{"formula": "TaAl2", "sg": "P6_422", "xc": "DFT-PBEsol", "N(E) within ~0.2 eV of EF [states/eV per atom]": 0.671}
{"formula": "Sn5Ge3O8", "sg": "I4mm", "xc": "DFT-r2SCAN", "onset energy of strong light absorption (abs. coeff. 10/μm) [eV]": 2.675, "optical reflectance for 589 nm light [%]": 25.30, "n(589 nm)": 3.024, "589 nm extinction coefficient": 0.025, "n(193 nm)": 1.420, "193 nm extinction coefficient": 1.494}
{"formula": "CoPd7Si2", "sg": "I4/mmm", "xc": "MS0", "maximum local spin moment [Bohr magnetons]": 2.481}
{"formula": "La3NiGa5", "sg": "P-62m", "xc": "DFT-PBEsol", "ΔEf [eV per atom]": -0.60}
{"formula": "WSi2", "sg": "Pnma", "xc": "r²SCAN+rVV10", "N(E) within ~0.4 eV of EF [states/eV per atom]": 0.092}
{"formula": "CoPd5", "sg": "R32", "case": "biaxial ε∥ = -3%, (0001) plane", "xc": "DFT-HSE06", "N(E) within ~0.2 eV of EF [states/eV per atom]": 0.461, "DOS spin polarization near EF [%]": -53.99, "maximum local spin moment [Bohr magnetons]": 2.529}
{"formula": "Co4Pt3Mn2", "sg": "C2/m", "case": "biaxial ε∥ = -1.2%, (001) plane", "xc": "PET-OMat-S (machine-learned potential)", "strain energy per atom [meV atom⁻¹]": 1.658, "average in-plane stress (tensile positive) [GPa]": -1.675}
{"formula": "Al4CO4", "sg": "Cmc2_1", "xc": "DFT-r2SCAN", "remark": "doubtful", "hole effective mass (harmonic mean over directions) [m_e]": 5.219}
{"formula": "Nb3Cr3Ge2", "sg": "R32", "xc": "DFT-r2SCAN", "N(E) within ~0.2 eV of EF [states/eV per atom]": 0.480}
{"formula": "Cr7Ga", "sg": "I4/mmm", "xc": "rMS-RPBEl", "remark": "doubtful: it includes the strain energy of another functional's geometry", "ΔEf [eV per atom]": 0.14}
{"formula": "theta-Al2O3", "case": "+1.2% [100] uniaxial strain", "xc": "BEEF-vdW", "average electron effective mass [m_e]": 0.38}
{"formula": "Ba2BiPO6", "sg": "Fm-3m", "xc": "DFT-PBEsol", "bulk elastic modulus [GPa]": 151}
{"formula": "ZnHg4Se2Te3", "sg": "I-4m2", "case": "ε_biax = +1% in the (001) plane, all other strains zero", "xc": "MACE-MPA-0 (machine-learned potential)", "strain energy per atom [meV atom⁻¹]": 1.692, "average in-plane stress (tensile positive) [GPa]": 0.803}
{"formula": "Ta4Pd", "sg": "Fmmm", "xc": "MACE-MPA-0 (machine-learned potential)", "V/N [Å^3/atom]": 17.6}
{"formula": "Cd2GeSe4", "sg": "I-42m", "xc": "MACE-MPA-0 (machine-learned potential)", "minimum optical phonon frequency ω_min at the Γ point (imaginary modes negative) [cm-1]": 49.96}
{"formula": "orthorhombic BaSiO3", "xc": "DFT-r2SCAN", "calculated bandgap energy [eV]": 5.36}